Within PBE, PdCr2O6 in P42/mnm is found to have a maximum on-site magnetic moment of 1.43 μ_B, a magnetization of 0.00 T, an abs(P(EF)) of 0.0 % and an energy of the lowest non-ferromagnetic order relative to the ferromagnetic state of -36 meV per magnetic atom.
Within r2SCAN+rVV10, K2NaInBi2 in P-4m2 is found to have a G of 12 GPa and a Young's modulus E of 30 GPa.
TlFeF3 in Cmmm was studied in r2SCAN+U fit to orders, where its magnon bandwidth from energy mapping equals 17 meV, its Curie-Weiss temperature from energy mapping equals -142 K, its magnon velocity vm by energy-mapping analysis equals 6.2 km/s and its mean-field Néel temperature T_N from energy mapping equals 129 K.
Ba3AuO2I3 in R32 was studied in PBE, where its net magnetic moment μ equals 0.00 μB per atom.
Within PBE, Mg2Si in P6222 is found to have a net magnetic moment μ of 0.00 μB per atom.
B2Te2O7 in C2 was studied in r²SCAN, where its mean atomic volume equals 12.1 Å3/atom.
Within r²SCAN, Na2Li3Ta5S10 in R3m is found to have a bulk elastic modulus of 90 GPa.
K2Pb2BiSb in P3m1 was studied in r²SCAN, where its mass density equals 5.81 g/cm^3, its energy above the convex hull of competing phases equals 7 meV/atom and its atomisation energy per atom equals 2.43 eV atom⁻¹.
CsLiZn2Br6 in I4/mcm was studied in r2SCAN+rVV10, where its bulk elastic modulus equals 11 GPa.
Within r²SCAN, K3AlAs2O6 in P-3m1 is found to have a formation energy of -1.97 eV atom⁻¹.
Within r2SCANh, MgCN2 in I-42d is found to have a computed E_gap of 5.09 eV.
α-Sr3(PO4)2 in R-3m was studied in r2SCAN+rVV10, where its formation energy equals -3.23 eV atom⁻¹. Experimentally, Sr3(PO4)2 (R-3m) has a formation enthalpy of -987.3 kcal/mol (298 K).
C5H10PN in P1 was studied in r2SCAN+D4, where its mean atomic volume equals 10.5 Å3/atom.
ZrOsP in P-62m (compare: mixture) was studied in LDA, where its volume in the local-density approximation equals 14.83 Å3/atom and its LDA formation energy equals -1.024 eV atom⁻¹.
CsInO2 in P4/nmm was studied in r²SCAN, where its mass density equals 5.71 g/cm^3, its energy above the convex hull of competing phases equals 53 meV/atom and its atomisation energy per atom equals 3.82 eV atom⁻¹.
Within r²SCAN, EuCr2As2 in I4/mmm is found to have a maximum on-site magnetic moment of 6.81 μ_B, a magnetization of 0.00 T, an abs(P(EF)) of 0.0 % and an energy of the lowest non-ferromagnetic order relative to the ferromagnetic state of -181 meV per magnetic atom.
Within r²SCAN, RuBe2 in P-62m is found to have a formation energy of 0.02 eV atom⁻¹.
Within PBE, double perovskite Ba2LuNbO6 is found to have a mean atomic volume of 15.0 Å3/atom.
Within r2SCAN+U, BeCrF6 in C2 is found to have a mass density of 2.80 g/cm^3.
Within G0W0 from r2SCAN (with r2SCAN's spin-orbit coupling added), Cs2ScInBr6 in Fm-3m is found to have a computed direct QP gap (G₀W₀+SOC) of 4.10 eV and a smallest vertical gap minus band gap by single-shot GW including spin-orbit effects of 0.00 eV.
Within HSEsol, Ba2LuO3F in Pnma is found to have a mean atomic volume of 17.5 Å3/atom.
Within r²SCAN, NaZnF3 in Pnma is found to have a G of 35 GPa and a Young's modulus E of 92 GPa.
Within PBE, Pt7Ga3 in Pmc21 is found to have a net magnetic moment μ of 0.00 μB per atom.
Within optB86b-vdW, rhombohedral YOCl is found to have a computed monolayer Eg,dir − Eg of 0.35 eV, a depth of the highest occupied state below the vacuum level in an isolated layer of 8.07 eV, a vacuum-level shift from one side of a freestanding layer to the other of 0.00 eV, a computed ΔEg (free-standing 1L − bulk) of 0.12 eV and a net magnetic moment per unit area of a freestanding monolayer of 0 μB per nm².